Computed values

Calculations on β-Mn2V2O7 (C2/m) (+2.4% uniaxial strain along [010]) with MACE-MPA-0 (machine-learned potential) yield an elastic strain energy of 2.032 meV atom⁻¹ and a longitudinal stress in uniaxial tension (+) or compression (−) of 1.908 GPa.
With PBE, we obtain for In4As3P (P-43m) (+0.75% uniaxial strain along [001]) an elastic strain energy of 0.160 meV atom⁻¹ and a longitudinal stress in uniaxial tension (+) or compression (−) of 0.325 GPa.
Calculations on LaMnZn₂ (P4/mmm, no. 123) ((001) biaxial strain, ε∥ = -2.25%, ε⊥ = 0) with SevenNet-l3i5 (machine-learned potential) yield an elastic strain energy of 6.529 meV atom⁻¹ and a mean biaxial stress (tension positive) of -2.557 GPa.
With PBEsol, we obtain for AlGa3O6 (Cm) (+2% biaxial strain in the (010) plane) an elastic strain energy of 8.578 meV atom⁻¹ and a mean biaxial stress (tension positive) of 7.257 GPa.
With r2SCAN, we obtain for a nanosheet of GeBi₂Te₄ (ε_biax = +1% in plane) an elastic strain energy of 1.545 meV atom⁻¹ and an average in-plane stress (tensile positive) of 1.039 N/m.
Calculations on VTaC2 (R-3m) (+1% biaxial strain in the (0001) plane) with PET-MAD-S 1.6 (machine-learned potential) yield an elastic strain energy of 2.571 meV atom⁻¹ and a mean biaxial stress (tension positive) of 4.110 GPa.
Calculations on TiTaCo₆ (P4/mmm, no. 123) (+1.5% isotropic strain within the (100) plane) with EAM (force field) yield an elastic strain energy of 2.756 meV atom⁻¹ and a mean biaxial stress (tension positive) of 2.269 GPa.
With PBEsol, we obtain for HfO2 (P42/nmc) (+1.5% biaxial strain in the (001) plane, other dimensions held) an elastic strain energy of 9.001 meV atom⁻¹ and a mean biaxial stress (tension positive) of 9.091 GPa.
With PET-OMat-S (machine-learned potential), we obtain for FeNiB (Ima2, no. 46) (-1.2% uniaxial strain parallel to [010]) an elastic strain energy of 1.105 meV atom⁻¹ and a longitudinal stress in uniaxial tension (+) or compression (−) of -3.387 GPa.
Calculations on Ni₂Cu₃ (C2/m, no. 12) (-2.4% isotropic strain within the (001) plane) with PBE yield an elastic strain energy of 10.50 meV atom⁻¹ and a mean biaxial stress (tension positive) of -6.147 GPa.
Calculations on HfWO₅ (Pmn2₁, no. 31) (-1.5% uniaxial strain parallel to [001]) with r2SCAN yield an elastic strain energy of 2.240 meV atom⁻¹ and a longitudinal stress in uniaxial tension (+) or compression (−) of -3.256 GPa.
With MACE-MPA-0 (machine-learned potential), we obtain for ordered Si₀.₅Sn₀.₅ (R3m, no. 160) (-0.75% uniaxial strain parallel to [11-20]) an elastic strain energy of 0.285 meV atom⁻¹ and a longitudinal stress in uniaxial tension (+) or compression (−) of -0.443 GPa.
With SevenNet-l3i5 (machine-learned potential), we obtain for ordered MgSn₀.₅Si₀.₅N₂ (I-4, no. 82) (-3% isotropic strain within the (001) plane) an elastic strain energy of 12.34 meV atom⁻¹ and a mean biaxial stress (tension positive) of -5.477 GPa.
With r2SCAN+SOC, we obtain for HfSiO4 (F-43m) (-2.4% uniaxial strain along [111]) an elastic strain energy of 3.366 meV atom⁻¹ and a longitudinal stress in uniaxial tension (+) or compression (−) of -1.903 GPa.
Calculations on MgGeN₂ (P3m1, no. 156) (+0.8% uniaxial strain parallel to [0001]) with PW91 yield an elastic strain energy of 0.657 meV atom⁻¹ and a longitudinal stress in uniaxial tension (+) or compression (−) of 1.924 GPa.
Calculations on α-cristobalite SiO₂ (-1.5% [001] uniaxial strain, lateral dimensions fixed) with PBE yield an elastic strain energy of 0.762 meV atom⁻¹ and a longitudinal stress in uniaxial tension (+) or compression (−) of -0.684 GPa.
With r2SCAN, we obtain for Y₃ScIn₂N₆ (Pmmm, no. 47) (+3% isotropic strain within the (001) plane) (remark: doubtful) an elastic strain energy of 26.63 meV atom⁻¹.
Calculations on ordered W₀.₅Mo₀.₅Se₁.₅Te₀.₅ (P3m1, no. 156) (-2.25% uniaxial strain parallel to [1-100]) with LDA yield an elastic strain energy of 6.350 meV atom⁻¹ and a longitudinal stress in uniaxial tension (+) or compression (−) of -4.332 GPa.
With SevenNet-0 (machine-learned potential), we obtain for Sr₂HfRuO₆ (I4/m, no. 87) (-2% isotropic strain within the (100) plane) an elastic strain energy of 8.957 meV atom⁻¹ and a mean biaxial stress (tension positive) of -5.559 GPa.
Calculations on ordered In₀.₂₅Ga₀.₂₅Al₀.₅P (R3m, no. 160) ((0001) biaxial strain, ε∥ = -3%, ε⊥ = 0) with PET-OMAD-S (machine-learned potential) yield an elastic strain energy of 23.87 meV atom⁻¹ and a mean biaxial stress (tension positive) of -6.301 GPa.
With LDA, we obtain for ordered MoS₀.₂₅Se₀.₇₅Te (P3m1, no. 156) (-0.8% isotropic strain within the (0001) plane) an elastic strain energy of 1.809 meV atom⁻¹ and a mean biaxial stress (tension positive) of -1.687 GPa.
Calculations on LiSbSe₂ (I4₁/amd, no. 141) (-0.75% isotropic strain within the (100) plane) with r2SCAN yield an elastic strain energy of 0.967 meV atom⁻¹ and a mean biaxial stress (tension positive) of -0.928 GPa.
Calculations on Ba2ZnSb2 (Ibam) (+1% biaxial strain in the (001) plane) with PET-MAD-S 1.6 (machine-learned potential) yield an elastic strain energy of 1.556 meV atom⁻¹ and a mean biaxial stress (tension positive) of 0.678 GPa.
Calculations on BiAsN2F2 (C2/c) (+1.5% shear strain between [001] and [010]) with PBE+D3(BJ) yield an elastic strain energy of 0.166 meV atom⁻¹ and a stress in shear of 0.210 GPa.
With LDA, we obtain for GaSb (+3% uniaxial strain parallel to [111]) an elastic strain energy of 7.401 meV atom⁻¹ and a longitudinal stress in uniaxial tension (+) or compression (−) of 2.837 GPa.
With PBEsol, we obtain for ordered In₀.₅Ga₀.₅N (Pmc2₁, no. 26) (+0.75% uniaxial strain parallel to [010]) an elastic strain energy of 0.462 meV atom⁻¹ and a longitudinal stress in uniaxial tension (+) or compression (−) of 1.555 GPa.
Calculations on VTi3Si2Ge2 (Pm) (+2.4% biaxial strain in the (010) plane) with SevenNet-0 (machine-learned potential) yield an elastic strain energy of 6.686 meV atom⁻¹ and a mean biaxial stress (tension positive) of 2.821 GPa.
With MACE-MPA-0 (machine-learned potential), we obtain for ordered Hf₀.₂₅Ti₀.₇₅N (P4/mmm, no. 123) (+3% isotropic strain within the (100) plane) an elastic strain energy of 25.82 meV atom⁻¹ and a mean biaxial stress (tension positive) of 13.06 GPa.
With PET-OMAD-S (machine-learned potential), we obtain for ordered Zr₀.₅Ti₀.₅Si (Pmn2₁, no. 31) (-3% isotropic strain within the (001) plane) an elastic strain energy of 29.16 meV atom⁻¹ and a mean biaxial stress (tension positive) of -10.29 GPa.
Calculations on Au3Cu5Sb8 (P-3m1) (+2% biaxial strain in the (0001) plane, other dimensions held) with MACE-MPA-0 (machine-learned potential) yield an elastic strain energy of 8.997 meV atom⁻¹ and a mean biaxial stress (tension positive) of 3.174 GPa.
Calculations on ScInO₃ (R3c, no. 161) (+2% isotropic strain within the (0001) plane) with PBEsol yield an elastic strain energy of 9.463 meV atom⁻¹ and a mean biaxial stress (tension positive) of 6.316 GPa.
With rigid-ion Morse (force field), we obtain for ordered Mg₀.₅Zn₀.₅O (P3m1, no. 156) (+3% isotropic strain within the (0001) plane) (remark: doubtful: it relaxed to a cell whose proportions differ from the given one's by over 8%) an elastic strain energy of -4.823 meV atom⁻¹ and a mean biaxial stress (tension positive) of -11.07 GPa.